ReScCs<sub>2</sub>B<sub>2</sub>O<sub>9</sub> in #20 by DFT (r2SCAN) => ΔE<sub>f</sub> -2.5 eV/atom
ZnGa2SnAs4 in I-42m by hybrid DFT (HSE06) => calculated smallest valence-to-conduction band separation at the same k-point 0.91 eV, mass per unit volume 5.35 g/cc, E<sub>hull</sub> (compound itself excluded from the hull) 6 meV/atom
Ti<sub>2</sub>Zr<sub>7</sub>O<sub>9</sub> in #189 by r2SCAN+U => ΔE<sub>f</sub> -2.9 eV/atom
Ga<sub>4</sub>IrCa in #51 by isotropic Eliashberg theory in r2SCAN => T<sub>c</sub> (iso. Eliashberg, r2SCAN) 0.1 K